Calculations on a C atom (bonded to 3 H and Si; one of 3 alike) of gaseous (diethylamino)trimethylsilane (SiMe3(NEt2)) (isolated molecule) with r2SCAN ΔSCF on r2SCAN+rVV10 geometries yield a core-level C 1s binding energy (from the vacuum level, calibrated to one measured line) of 289.56 eV, a core-level C 1s binding-energy shift (relative to C bonded to 4 H in gaseous CH4) of -1.28 eV, an initial-state part of the C 1s shift (relative to C bonded to 4 H in gaseous CH4) of -0.32 eV and a final-state (screening) part of the C 1s shift (relative to C bonded to 4 H in gaseous CH4) of -0.96 eV.
Calculations on the band of the antisymmetric Si-C stretch of CH3 bonded to Si (mixed with the rock of CH3 bonded to Si; symmetric Si-N stretch of NH bonded to two Si; the higher in wavenumber of 2 such; one mode per cell) at the reacting site after the step N-H* + SiMe3(NMe2) → N-SiMe3* + HNMe2 on α-cristobalite SiO2(101) with 4.9 NH2 per nm² (1.6 nm² cell) with rev-vdW-DF2 (remark: one of several forms of this termination; the product may have lower forms) yield a mean length of the stretching bonds of 1.880 Å.
With DFT-r2SCAN, we obtain for a Ga atom (bonded to 4 O at 1.79 to 1.88 Å) in In-Ga-Zn oxide (amorphous, 4:2:3 metal atomic ratio) (defect-free, quenched sample 2) (remark: such values missed their lab check; a learned potential made the glass) a quadrupole coupling C_Q of ⁷¹Ga of -18.9 MHz and a field-gradient asymmetry η of 0.72.
Calculations on a Ru interstitial defect (Ru_i) in 2H-WS2 [No. 194] (in the growth that favours it most, with chemical potentials relative to the elements of 0 eV for Ru) with r2SCAN+rVV10 with HSE06 band edges (remark: a lower state may be missing; not checked against measurements) yield a formation energy with Fermi level at valence band top (charge +2) of 2.63 eV, a formation energy with Fermi level at valence band top (charge +1) of 2.84 eV, a formation energy with Fermi level at valence band top (charge 0) of 3.25 eV, a formation energy with Fermi level at valence band top (charge -1) of 4.09 eV, a formation energy with Fermi level at valence band top (charge -2) of 5.37 eV and a formation energy with Fermi level in mid gap of 3.25 eV.